{"formula": "Sc2PtPd", "sg": "P4/mmm", "case": "Lu substituting for Sc, 1 in 16", "xc": "HSE06", "near-Fermi-level density of states (DOS, window half-width ≈ 0.4 eV) [states/eV per atom]": 0.475}
{"formula": "LaY2Ga6", "sg": "P-31m", "xc": "LAK", "near-Fermi-level density of states (DOS, window half-width ≈ 0.4 eV) [states/eV per atom]": 0.392}
{"formula": "L21 Co₂MnSi", "lab value": "ordered moment 3.57 μB (Heusler, for Mn)", "xc": "r2SCAN", "near-Fermi-level density of states (DOS, window half-width ≈ 0.4 eV) [states/eV per atom]": 0.308, "degree of spin polarisation around E_F [%]": 84.33, "highest spin magnetic moment among all atomic sites [Bohr magnetons]": 3.169}
{"formula": "Al₅Ir₃Co₂", "sg": "C2/m", "xc": "PBEsol", "near-Fermi-level density of states (DOS, window half-width ≈ 0.4 eV) [states/eV per atom]": 0.411}
{"formula": "SrAg2BiF8", "sg": "P-1", "case": "neutral Bi-on-Ag antisite, 36-atom cell", "xc": "HISS", "near-Fermi-level density of states (DOS, window half-width ≈ 0.4 eV) [states/eV per atom]": 0.324}
{"formula": "Ga₂InB₂Sb₅", "sg": "Cm", "case": "point defect v_Ga⁰ (site 2 of 2), 30-atom cell", "xc": "HSE06", "near-Fermi-level density of states (DOS, window half-width ≈ 0.4 eV) [states/eV per atom]": 0.196}
{"formula": "Au₃Ca₄Sb", "sg": "I4/mmm", "case": "point defect Sb_Au⁰ (8-fold site), 32-atom cell", "xc": "mBEEF", "near-Fermi-level density of states (DOS, window half-width ≈ 0.4 eV) [states/eV per atom]": 0.360}
{"formula": "NiAs-type TiS", "case": "point defect Mg_Ti, 1 in 18", "xc": "mBEEF", "near-Fermi-level density of states (DOS, window half-width ≈ 0.4 eV) [states/eV per atom]": 0.643}
{"formula": "Nb5Se4", "sg": "I4/m", "xc": "LDA", "near-Fermi-level density of states (DOS, window half-width ≈ 0.4 eV) [states/eV per atom]": 0.567}
{"formula": "GeSi5C2", "sg": "P3m1", "case": "S substituting for C (next to 4 Si), 1 in 8", "xc": "MS-PBEl", "remark": "doubtful: the cell, or its vacuum, may be too small for this result", "near-Fermi-level density of states (DOS, window half-width ≈ 0.4 eV) [states/eV per atom]": 0.109}
{"formula": "CrNiMo2B2", "sg": "Pnc2", "xc": "HISS", "near-Fermi-level density of states (DOS, window half-width ≈ 0.4 eV) [states/eV per atom]": 0.366}
{"formula": "VNbTi₄Si₄", "sg": "P4/m", "xc": "optB88-vdW", "near-Fermi-level density of states (DOS, window half-width ≈ 0.4 eV) [states/eV per atom]": 0.600}
{"formula": "Sn₃In₅Au₄Pd₂", "sg": "P1", "xc": "MS0", "near-Fermi-level density of states (DOS, window half-width ≈ 0.4 eV) [states/eV per atom]": 0.347}
{"formula": "GaBa₅", "sg": "P4/mmm", "xc": "mBEEF", "near-Fermi-level density of states (DOS, window half-width ≈ 0.4 eV) [states/eV per atom]": 1.304}
{"formula": "Y₆As₂Sb₃Bi", "sg": "P-1", "case": "point defect Bi_Sb⁰ (site 1 of 2), 36-atom cell", "xc": "r2SCAN+D3(BJ)+SOC", "near-Fermi-level density of states (DOS, window half-width ≈ 0.4 eV) [states/eV per atom]": 0.131}
{"formula": "PdYAs₂", "sg": "C2/m", "case": "point defect Hᵢ⁰, 32-atom cell", "xc": "PBEsol", "remark": "doubtful: it relaxed to a cell whose proportions differ from the given one's by over 8%", "near-Fermi-level density of states (DOS, window half-width ≈ 0.4 eV) [states/eV per atom]": 0.586}